Computed values

BLYP run on trigonal CoScSeTe [P3m1] finished: average DOS within approximately ±0.2 eV of the Fermi level = 0.806 states/eV per atom, Fermi-surface average of vF = 2.798 10⁵ m/s